{"formula": "Sr2AgSn5", "sg": "I4mm", "xc": "hybrid DFT (HSE06)", "density of states within about 0.4 eV of the Fermi energy [states/eV per atom]": 0.349}
{"formula": "CaPtAuAl2", "sg": "P4/nmm", "xc": "OFR2", "density of states within about 0.4 eV of the Fermi energy [states/eV per atom]": 0.497}
{"formula": "Ni5Cu3In4", "sg": "P2/m", "xc": "hybrid DFT (HSE06)", "remark": "doubtful: it relaxed to a cell whose proportions differ from the given one's by over 8%", "density of states within about 0.4 eV of the Fermi energy [states/eV per atom]": 0.361}
{"formula": "Sn2GeTe4", "sg": "P-1", "case": "Bi replacing Sn, 1 of 10 replaced", "xc": "hybrid DFT (HSE06)", "density of states within about 0.4 eV of the Fermi energy [states/eV per atom]": 0.306}
{"formula": "A15 W3Si", "sg": "Pm-3n", "case": "Ge substituting for Si, 25% Ge", "xc": "hybrid DFT (HSE06)", "density of states within about 0.4 eV of the Fermi energy [states/eV per atom]": 0.362}
{"formula": "BaCaGa2Si2", "sg": "P63/mmc", "xc": "r2SCAN-L", "density of states within about 0.4 eV of the Fermi energy [states/eV per atom]": 0.385}
{"formula": "PtTe", "sg": "R-3m", "case": "Ta substituting for Pt, 1 in 14", "xc": "r2SCAN+rVV10", "density of states within about 0.4 eV of the Fermi energy [states/eV per atom]": 0.436}
{"formula": "AuAgCu2", "sg": "P4/mmm", "xc": "TM", "density of states within about 0.4 eV of the Fermi energy [states/eV per atom]": 0.281}
{"formula": "AuAl", "sg": "Pnma", "case": "Tl replacing Al, doped with 6.25% thallium", "xc": "HSEsol", "density of states within about 0.4 eV of the Fermi energy [states/eV per atom]": 0.200}
{"formula": "TaSn2S4Se2", "sg": "P1", "xc": "DFT (r2SCAN)", "density of states within about 0.4 eV of the Fermi energy [states/eV per atom]": 0.217}
{"formula": "TaSi2", "sg": "P3112", "case": "Au replacing Ta, 1 of 9 replaced", "xc": "DFT (r2SCAN)", "density of states within about 0.4 eV of the Fermi energy [states/eV per atom]": 0.285}
{"formula": "Nb2CN", "sg": "Imm2", "xc": "hybrid DFT (HSE06)", "density of states within about 0.4 eV of the Fermi energy [states/eV per atom]": 0.398}
{"formula": "Ba2MgAl7", "sg": "P-4m2", "case": "neutral missing Al atom (site 3 of 5), 30 atoms per supercell", "xc": "DFT-PBEsol", "density of states within about 0.4 eV of the Fermi energy [states/eV per atom]": 0.337}
{"formula": "BaRh2Zn2", "sg": "I4/mmm", "case": "neutral Rh interstitial, 25 atoms per supercell", "xc": "DFT (r2SCAN)", "density of states within about 0.4 eV of the Fermi energy [states/eV per atom]": 0.470}
{"formula": "Ba2AuCu", "sg": "Pmc21", "case": "Zn substituting for Au, 1 in 8", "xc": "DFT-PBEsol", "density of states within about 0.4 eV of the Fermi energy [states/eV per atom]": 0.675}
{"formula": "CaRuO3", "sg": "Pnma", "xc": "DFT (r2SCAN)", "density of states within about 0.4 eV of the Fermi energy [states/eV per atom]": 0.787}
{"formula": "CaLa2Ru", "sg": "C2/m", "xc": "rev-vdW-DF2", "density of states within about 0.4 eV of the Fermi energy [states/eV per atom]": 0.835}
{"formula": "Hf3Zr2C2N3", "sg": "I4mm", "xc": "DFT (r2SCAN)", "density of states within about 0.4 eV of the Fermi energy [states/eV per atom]": 0.243}
{"formula": "Ta2AlC MAX phase", "sg": "P63/mmc", "case": "Sc substituting for Ta, 1 in 16", "xc": "rMS-RPBEl", "density of states within about 0.4 eV of the Fermi energy [states/eV per atom]": 0.294}
{"formula": "ZrV5Ir2", "sg": "P-4m2", "xc": "DFT (LDA)", "density of states within about 0.4 eV of the Fermi energy [states/eV per atom]": 0.875}
{"formula": "Ti2VCN2", "sg": "I4mm", "xc": "hybrid DFT (HSE06)", "density of states within about 0.4 eV of the Fermi energy [states/eV per atom]": 0.357}
{"formula": "beta-WP2", "case": "Al replacing W, doped with 8.33% aluminum", "xc": "DFT-PBEsol", "density of states within about 0.4 eV of the Fermi energy [states/eV per atom]": 0.220}
{"formula": "Mg2Rh2Zn", "sg": "P4/mbm", "xc": "DFT (r2SCAN)", "density of states within about 0.4 eV of the Fermi energy [states/eV per atom]": 0.514}
{"formula": "Ta5AlSi2", "sg": "Fmmm", "case": "In replacing Al, 1 of 4 replaced", "xc": "DFT-PBEsol", "density of states within about 0.4 eV of the Fermi energy [states/eV per atom]": 0.301}